RhInS$_3$ [I4$_1$/amd]; DFT (r2SCAN); crystallographic density D$_x$: 4.99 g/cm3; formation energy ΔE$_{cp}$ relative to the most competing phases: 25 meV/atom; cohesive energy (E$_{coh}$): 4.01 eV/atom